Calculated properties

Compound & Space group & System & Method & Remark & Result \\
\hline
HfO2 (hafnium(IV) oxide) & Pca21 & Si_Hf-Si_Hf pair, charge +1, spin 1/2, about C1 symmetry, nucleus: O with 1 Si at 1.65 Å and 2 Hf at 2.17 to 2.31 Å, 2.53 Å from the atom with the most spin & r2SCAN on HSE06 geometries & a lower, rearranged state exists; the electron may be partly the host's own; in a test radical the isotropic part was over 25% off the all-electron value & isotropic ¹⁷O hyperfine coupling a -21.3 MHz; axial ¹⁷O hyperfine coupling b (A∥ = a + 2b) -13.8 MHz \\
W & Im-3m & Mo on W's site next to a vacancy of W, in the lowest form on its migration path & r2SCAN meta-GGA & a rival form or path lies close; the same calculation in PBEsol missed its lab check & isotropic principal value of the elastic dipole (positive if it expands the crystal) -11.4 eV \\
rutile titanium(IV) oxide & - & Co_Ti center, total magnetization (μB): 1 for q = 0, 2 for q = -1, metastable minimum for q = -1 & DD-r2SCAN & the same atoms are lower as another defect; a lower electronic state was found; depends on the cell's size; such barriers missed their lab check, and real ones can be far lower & Marcus capture barrier (electron capture at charge 0) 0.60 eV \\
rhombohedral LaAlO3 & R-3c & Fe on Al's site, in its lowest form at each charge & HSE06 hybrid DFT & rough, as the host's stress is far from linear; the supercell may bias an open shell's anisotropy; it may have changed its form; not checked against measurements & change in formation energy at -2% biaxial strain in the (001) plane (charge 0) 260 meV \\
α-cristobalite SiO2(101) with a single-silanol density of 4.9 nm⁻² & - & band of the O-H stretch of weakly hydrogen-bonded OH bonded to Mg and Si (one mode per cell) at the reacting site after the step Mg-O-H* + HfCl4 → Mg-O-HfCl3* + HCl (earlier: MgCp2 binds at O-H and loses Cp as CpH, then H2O replaces the grafted group's Cp with OH, releasing CpH), A_cell = 1.6 nm² & DFT (PBEsol) & such values missed their lab check in r2SCAN+rVV10; the product may have lower forms & harmonic wavenumber 3287 cm-1 \\
the reaction Si2H6* → SiH3SiH2* + H* on Co/Si-terminated CoSi(100) precovered with 3.4 CH2CHCH2 per nm² & - & 1.17 nm² cell & RPBE//rev-vdW-DF2 & the layer rearranges into a higher form than its reference, and a lower one may exist & reverse activation barrier from the separately adsorbed products 0.02 eV; energy of the transition state relative to the gas-phase reactant 0.18 eV; energy of the transition state less that on the clean surface, both relative to the gas 1.28 eV \\
wurtzite aluminium nitride & P63mc & Be_Al-Ca_Al pair, charge -1, spin 1/2, about C1 symmetry, nucleus: Al with 4 N at 1.85 to 1.92 Å, 1.92 Å from the atom with the most spin & r2SCAN on HSE06 geometries & the isotropic part lacks core polarization & isotropic ²⁷Al hyperfine coupling a -23.0 MHz; axial ²⁷Al hyperfine coupling b (A∥ = a + 2b) 0.70 MHz \\
homogeneous gas reaction TiCl4 + GeH3 → TiCl3 + GeH3Cl (abstraction route) & - & - & collision-limit rate theory on PBE0-D3(BJ)//ωB97X-D3(BJ) & not checked against measurements; no saddle was found, and the real rate may be far lower & log10 of an upper bound on the rate constant in cm³ molecule⁻¹ s⁻¹ (100 °C, high-pressure limit) -9.5; log10 of an upper bound on the rate constant in cm³ molecule⁻¹ s⁻¹ (200 °C, high-pressure limit) -9.5; log10 of an upper bound on the rate constant in cm³ molecule⁻¹ s⁻¹ (300 °C, high-pressure limit) -9.4; log10 of an upper bound on the rate constant in cm³ molecule⁻¹ s⁻¹ (400 °C, high-pressure limit) -9.4 \\
4H-SiC(0001), with one OH on each top Si atom & - & ordered monolayer of the silanetriol C11H24O3Si (O-H* + R-Si(OH)3 → O-Si(OH)2R* + H2O, R = undec-10-enyl), 3.49 molecules per nm², 2 per cell & rev-vdW-DF2 & this kind of calculation missed its lab check; on the hexagonally stacked one of this polytype's two terraces; such changes were mostly too negative; the silanes aren't cross-linked; the uncoated slab has two close forms, which differ in work function & change in work function on coating (the step in the vacuum level, with no band bending) 1.03 eV \\
vacancy on the Ga site near the interface of Al2SiO5 and GaN (0001) & - & 0.8 Å into the GaN from interface 1 (Ga-face (0001) GaN against Al2SiO5), site bonded to 3 N + 1 O & TASK & one site in one model; a broken-symmetry spin state; the same calculation in HSE06 missed its lab check & effective correlation energy U (charge 0) 0.30 eV; effective correlation energy U (charge -1) 0.63 eV \\
pristine (110) surface of rutile GeO2 & - & ordered monolayer of the phosphonic acid C10H6F17O3P (R-PO(OH)2 → RPO3H* + H*, R = 1H,1H,2H,2H-perfluorodecyl, H* on a surface anion), 2.24 molecules/nm², 2 per cell & rev-vdW-DF2 & this kind of calculation missed its lab check; sensitive to the slab's thickness; protons moved, so the layer isn't quite the equation's product & monolayer thickness (from the uncoated surface's top atom to the molecules', not counting H) 10.7 Å \\
one Bi adatom at the triangular-microfaceted B step of the Ru(0001) surface & - & - & r2SCAN+rVV10 & this method missed its lab check on barriers; the slab's magnetism may be an artefact & hopping barrier on the upper terrace 0.188 eV; hopping barrier along the step's foot 0.459 eV; barrier for descending the step by a hop, from its upper edge 0.652 eV; Ehrlich-Schwoebel barrier by a hop (descent saddle less terrace saddle) 0.578 eV \\
HfZrO4 (hafnium zirconate) & Pc & W_Hf-Y_Zr pair, polar orthorhombic phase, Hf and Zr in alternate (001) planes, charge -1, spin 1, about C1 symmetry, nucleus: Zr with 7 O at 2.04 to 2.25 Å, 3.44 Å from the atom with the most spin & PBEsol on HSE06 geometries & hardly checked against measurements for such a metal; the isotropic part lacks core polarization & axial ⁹¹Zr hyperfine coupling b (A∥ = a + 2b) -0.31 MHz \\
hydroxylated α-Al2O3(0001) surface with 15.3 bridging OH groups per nm² & - & Al atom (in C4H10AlO2; bonded to 2 O, and to 3 O of the surface) of the adsorbed product of the step O-AlMe(OiPr)* + H2O2 → O-Al(OMe)(OiPr)* + H2O (earlier: AlMe2(OiPr) monomer binds at O-H and loses Me as CH4), surface coverage 0.73 nm⁻² & r2SCAN ΔSCF on r2SCAN+rVV10 geometries & its lab check passed, but had no case like this; its calibration, in a metal, may not carry over; the product may have lower forms & core-level Al 2p3/2 binding energy (from the vacuum level of the adsorbate-free surface, calibrated to one measured line) 77.65 eV \\
Ge & Fd-3m & ordered alloy with As on 1 of 16 Ge sites, neutral Ge15As cell of symmetry F-43m, in shear on (111) along [11-2], other stresses relaxed & RPBE & - & true shear stress (at 21% shear strain) 3.84 GPa; true shear stress (at 24.5% shear strain) 4.12 GPa; true shear stress (at 28% shear strain) 4.28 GPa; true shear stress (at 31.5% shear strain) 4.31 GPa; true shear stress (at 35% shear strain) 4.28 GPa; true shear stress (at 38.5% shear strain) 4.16 GPa \\
gas-phase reaction TiCl3(SMe) → TiCl3 + SMe & - & - & a collision-limit estimate on ωB97M-V//PBE0-D3(BJ) & not checked against measurements; unsure, as CCSD(T) disagrees & log10 of an upper bound on the high-pressure rate constant in s⁻¹ (400 °C) -0.4 \\
CH3CH2CH2C* → CH3CH2CHC* + H*, Al/Cu-terminated η2-CuAl(001), axes b < c < a & - & - & RPBE//rev-vdW-DF2 & - & activation barrier from the adsorbed reactant 1.14 eV \\
MFM capacitor at V = 0 (film: Pca21 Hf0.5Zr0.5O2 (001), both electrodes: TiN (111) with Ti termination) & - & 8 cation planes thick, ordered alloy, rock-salt TiN strained to fit the film, abrupt single-domain model, polarization counted from cubic fluorite, with Ta in place of the metal of the electrode's first plane at its top interface & r2SCAN+rVV10 & not checked against measurements; such voltages were far off in lab checks, mostly with the wrong sign & built-in voltage (top electron barrier minus bottom, at zero displacement field) 0.49 V \\
amorphous In-Ga-Zn oxide (In:Ga:Zn = 1:1:2) & - & O atom (bonded to 4 Zn; 3.65 Å from the defect) at an O vacancy (charge +2; the missing O was bonded to 4 Zn; nearest metals Zn at 1.9 Å, Zn at 2.2 Å, Zn at 2.4 Å, Zn at 2.7 Å and Zn at 2.9 Å) & HSE06 on r2SCAN geometries & such values missed their lab check; a learned potential made the glass & quadrupole coupling C_Q of ¹⁷O 2.83 MHz \\
amorphous In-Ga oxide (In:Ga = 2:1) & - & O atom (bonded to 3 In and 1 Ga at 2.00 to 2.17 Å), defect-free, quenched sample 5 & LAK on r2SCAN geometries & such values missed their lab check; a learned potential made the glass; the sign means little, as η is near 1 & quadrupole coupling C_Q of ¹⁷O 2.09 MHz \\
gaseous RuOF4 & - & name: tetrafluorooxoruthenium & binary-encounter-Bethe (BEB) theory on G0W0 levels//ωB97X-D3(BJ) & not checked against measurements & total electron-impact ionization cross section at 200 eV 9.60 Å²; total electron-impact ionization cross section at 500 eV 6.38 Å²; total electron-impact ionization cross section at 1000 eV 4.07 Å² \\
amorphous indium gallium oxide (1:1 In:Ga) with one O replaced by F & - & on a threefold-coordinated O site with Ga (1.84, 1.85 Å) and In (2.18 Å) neighbors in the pristine host & DD-PBE0 & a learned potential made the glass; not checked against measurements; one site in one model & Fermi level, counted upwards from the conduction band minimum, at which the ion takes two electrons and parts into a neutral O vacancy and a distant ion (charge +1) 0.07 eV \\
amorphous InGaZnO4 surface with OH at an areal density of 6.9 nm⁻² & - & surface O atom (bonded to Ga, Zn and In, and to Hf of the adsorbate; 1.9 Å below the adsorbate-free surface's top heavy atom) beside the adsorbed product of the step O-HfCl3* + H2O → O-HfCl2(OH)* + HCl (earlier: HfCl4 binds at O-H and loses Cl as HCl), surface coverage 0.86 nm⁻² & r2SCAN+rVV10 & one small patch, and a learned potential made the glass; the surface is metastable, as it has a lower form; the product may have lower forms & bond length O-Ga 1.94 Å; bond length O-Zn 1.95 Å; bond length O-In 2.30 Å; bond length O-Hf (to the adsorbate) 2.26 Å \\
beta-Ga2O3 & C2/m & Cl on O's site next to Zn on Ga's site, charge +1, spin 1/2, on the Ga site with 4 O at a mean 1.84 Å and the O site with 3 Ga at a mean 1.91 Å, about C1 symmetry, nucleus: O with 3 Ga at 1.88 to 2.08 Å, 2.34 Å from the atom with the most spin & DD-PBE0 on HSE06 geometries & - & isotropic ¹⁷O hyperfine coupling a -61.9 MHz; axial ¹⁷O hyperfine coupling b (A∥ = a + 2b) -52.3 MHz; quadrupole coupling eQVzz/h of ¹⁷O -1.02 MHz; net spin on the atom (in its Voronoi cell) 0.313 electrons \\